DFT results

## MnNiIr6 (P4/mmm)
r²SCAN results
site moments (Mn): 3.27 μB
site moments (Ni): -1.02 μB

## Ni6GaAl (P4/mmm)
r²SCAN results
site moments (Al): -0.03 μB